Computed values

Crystal; Space group; Case; Functional; Result; experiment
hexagonal ordered Hg0.5Zn0.5S; P6_3mc, hexagonal; -; r2SCAN meta-GGA; "lattice constant a 3.968 Å; lattice constant c 13.26 Å; density 6.062 g/cm³; mean distance to the nearest neighbour 2.388 Å; shortest distance between two atoms 2.319 Å"; -
hexagonal InGaO3; P6_3/mmc, hexagonal; phosphorus substitutional on oxygen (3-fold site), 1 out of 18; DFT (PBE); "lattice constant a 3.440 Å; lattice constant c 12.26 Å; mean distance from the doped site to its 3 nearest neighbours 2.229 Å; change in volume per atom 4.585 %"; -
trigonal In2GaAs2Sb; P3m1, trigonal; -; DFT (PBE); "lattice constant a 4.383 Å; lattice constant c 10.80 Å"; -
Sn3Si5; Pmm2; As substituting for Sn (site 1 of 3), 1 in 12; r2SCAN meta-GGA; "lattice constant a 4.088 Å; lattice constant b 4.156 Å; lattice constant c 11.67 Å; mean distance from the doped site to its 4 nearest neighbours 2.473 Å; change in volume per atom -1.517 %"; -
trigonal GaAl5As6; P3m1, trigonal; silicon substitutional on aluminum (site 4 of 5), 20% Si-doped; r2SCAN meta-GGA; "lattice constant a 4.040 Å; lattice constant c 19.32 Å; mean distance from the doped site to its 4 nearest neighbours 2.411 Å; change in volume per atom -0.416 %"; -
trigonal Sc2YN3; P-3m1, trigonal; -; DFT (PBEsol); "lattice constant a 3.256 Å; lattice constant c 7.974 Å"; -
trigonal ordered GaSe0.625S0.375; P3m1, trigonal; arsenic substitutional on sulfur (site 3 of 3), 1 out of 9; r2SCAN+D3(BJ); "lattice constant a 3.710 Å; lattice constant c 31.45 Å; mean distance from the doped site to its 3 nearest neighbours 2.401 Å; change in volume per atom -0.014 %"; -
rock-salt titanium(IV) carbide; Fm-3m, cubic; -; DFT (PBEsol); "lattice constant a 4.298 Å; density 5.010 g/cm³; mean distance to the nearest neighbour 2.149 Å; shortest distance between two atoms 2.149 Å"; a = 4.329 Å (face-centred cubic), density 4.9 g/cm³ (cubic)
hexagonal MoSTe; P6_3mc, hexagonal; antimony substitutional on molybdenum, 1 out of 8; PBE+D3(BJ); "lattice constant a 3.355 Å; lattice constant c 12.87 Å; mean distance from the doped site to its 6 nearest neighbours 2.815 Å; change in volume per atom 3.513 %"; -
monoclinic ordered Sn0.25Ge1.75C; Cm, monoclinic; -; DFT (PBEsol); "lattice constant a 13.38 Å; lattice constant b 3.476 Å; lattice constant c 8.572 Å; β of the conventional cell 106.1 °"; -
hexagonal ordered MoS1.5Se0.5; P-6m2, hexagonal; -; PBE+D3(BJ); "lattice constant a 3.179 Å; lattice constant c 24.47 Å"; -
hexagonal TaSiC2; P6_3mc, hexagonal; indium substitutional on silicon, 1 out of 8; DFT (PBE); "lattice constant a 3.263 Å; lattice constant c 11.11 Å; mean distance from the doped site to its 4 nearest neighbours 2.192 Å; change in volume per atom 2.727 %"; -
monoclinic silicon(IV) oxide; C2, monoclinic; germanium substitutional on silicon (site 2 of 3), 1 out of 8; DFT (PBEsol); "lattice constant a 7.700 Å; lattice constant b 12.09 Å; lattice constant c 4.959 Å; mean distance from the doped site to its 4 nearest neighbours 1.739 Å; change in volume per atom 1.299 %"; -
Ag3AsO4; P-43n; Ge substituting for As, 1 in 4; DFT (PBE); "lattice constant a 6.202 Å; mean distance from the doped site to its 4 nearest neighbours 1.794 Å; change in volume per atom -1.405 %"; -
rhombohedral Zr6CN3; R3, rhombohedral; -; DFT (PBE); "lattice constant a 5.683 Å; lattice constant c 15.83 Å"; -
AgLi5AlSn; R3m; -; DFT (PBEsol); "lattice constant a 4.562 Å; lattice constant c 22.37 Å"; -